DFT results

Task: estimate the SevenNet-l3i5 (machine-learned potential) result for GaPt2CdBa (space group I-4m2, No. 119).
Answer: C44 19.98 GPa, Poisson's ratio from the Hill-averaged bulk and shear moduli 0.401, polycrystalline longitudinal sound velocity 3.054 km/s, polycrystalline transverse sound velocity 1.239 km/s and Debye temperature from elastic constants 146.4 K